r2SCAN run on Fe1 Mo3 Rh6 (space group P21/m) finished: formation energy from the elements = -0.19 eV atom⁻¹